Ba3SrW2O6F8 [P1] by r2SCAN0 -> theoretical lowest direct bandgap 6.309 eV
NaGaCl3Br [Cm], ε = -3.6% along [010], all other strain components zero by r2SCAN meta-GGA -> theoretical lowest direct bandgap 4.538 eV
GaAlB2P4 [P3m1] by HSE06 hybrid DFT -> theoretical lowest direct bandgap 1.447 eV
α-PbO2-type germanium dioxide, (010) in-plane biaxial strain of -1% by r2SCANh -> theoretical lowest direct bandgap 3.980 eV [experimental value: unstrained GeO2 (rutile, P42/mnm): band gap 4.68 eV]